Task: estimate the ωB97X-D3(BJ) result for the gas-phase ligand exchange HfH2I2 + BH3 → HfH3I + BH2I.
Answer: interatomic distance R(Hf-H) of the newly created bond in the first product 1.84 Å, Mayer bond order (MBO) of the newly formed Hf–H bond in the first product 0.97, Hirshfeld charge q(Hf) in the first product 0.66 e, d(B–I) of the new bond in the second product 2.10 Å, Mayer bond index for the B-I bond formed in the second product 1.36 and Hirshfeld atomic charge of B in the second reaction product 0.12 e